Within r²SCAN, trigonal AgMgIrF<sub>6</sub> (P-31c, No. 163) (at 600 K) is found to have a κ<sub>lat</sub> (a axis) of 1.4 W/m-K, a b-axis lattice thermal conductivity of 1.4 W/m-K and a lattice thermal conductivity along the c axis of 0.57 W/m-K.
Within r²SCAN+U, triclinic Y<sub>4</sub>CoCr<sub>3</sub>O<sub>12</sub> (P-1, No. 2) (at 600 K) is found to have a lattice thermal conductivity κ<sub>L</sub> of 4.8 W/m-K, a phonon thermal conductivity of the isotopically pure crystal of 4.8 W/m-K, a lattice thermal conductivity at a crystallite size of 100 nm of 3.6 W/m-K, a phononic thermal diffusivity of 1.3 mm²/s, a ρc_v of 3.55 MJ/(m³ K) and a specific-heat-weighted anharmonic phonon linewidth in percent of frequency of 2.9.
cubic Zr<sub>3</sub>SnO<sub>8</sub> (P-43m, No. 215) (at 600 K) was studied in r²SCAN, where its lattice thermal conductivity κ<sub>L</sub> equals 2.4 W/m-K, its phonon thermal conductivity of the isotopically pure crystal equals 2.4 W/m-K, its lattice thermal conductivity at a crystallite size of 100 nm equals 2.3 W/m-K, its phononic thermal diffusivity equals 0.71 mm²/s, its ρc_v equals 3.40 MJ/(m³ K) and its specific-heat-weighted anharmonic phonon linewidth in percent of frequency equals 7.7.
Within r²SCAN+rVV10, SrYAgTe3 (Pnma) (at 300 K) is found to have a κ<sub>lat</sub> (a axis) of 0.75 W/m-K, a b-axis lattice thermal conductivity of 1.8 W/m-K and a lattice thermal conductivity along the c axis of 0.84 W/m-K.
rhombohedral Y<sub>3</sub>ScO<sub>6</sub> (R-3, No. 148) (at 600 K) was studied in r²SCAN, where its lattice thermal conductivity κ<sub>L</sub> equals 6.0 W/m-K, its phonon thermal conductivity of the isotopically pure crystal equals 6.0 W/m-K, its lattice thermal conductivity at a crystallite size of 100 nm equals 4.1 W/m-K, its phononic thermal diffusivity equals 2.2 mm²/s, its ρc_v equals 2.76 MJ/(m³ K) and its specific-heat-weighted anharmonic phonon linewidth in percent of frequency equals 3.2.
trigonal SrAl<sub>2</sub>Ge<sub>2</sub>O<sub>8</sub> (P-3, No. 147) (at 600 K) was studied in r²SCAN, where its lattice thermal conductivity κ<sub>L</sub> equals 2.4 W/m-K, its phonon thermal conductivity of the isotopically pure crystal equals 2.4 W/m-K, its lattice thermal conductivity at a crystallite size of 100 nm equals 2.1 W/m-K, its phononic thermal diffusivity equals 0.95 mm²/s, its ρc_v equals 2.53 MJ/(m³ K) and its specific-heat-weighted anharmonic phonon linewidth in percent of frequency equals 4.4.
triclinic MnV<sub>2</sub>TeO<sub>7</sub> (P-1, No. 2) (at 600 K) was studied in r²SCAN+U, where its lattice thermal conductivity κ<sub>L</sub> equals 2.6 W/m-K, its phonon thermal conductivity of the isotopically pure crystal equals 2.6 W/m-K, its lattice thermal conductivity at a crystallite size of 100 nm equals 2.0 W/m-K, its phononic thermal diffusivity equals 0.88 mm²/s, its ρc_v equals 2.90 MJ/(m³ K) and its specific-heat-weighted anharmonic phonon linewidth in percent of frequency equals 4.1.
Within r²SCAN, cubic TbPtSb (F-43m, No. 216) (at 600 K) is found to have a lattice thermal conductivity κ<sub>L</sub> of 2.4 W/m-K, a phonon thermal conductivity of the isotopically pure crystal of 2.4 W/m-K, a lattice thermal conductivity at a crystallite size of 100 nm of 1.8 W/m-K, a phononic thermal diffusivity of 1.4 mm²/s, a ρc_v of 1.72 MJ/(m³ K) and a specific-heat-weighted anharmonic phonon linewidth in percent of frequency of 2.2.